At the DFT-PBEsol level, LuTaN2O in Pmc2_1 shows a static dielectric constant κ of 37.4.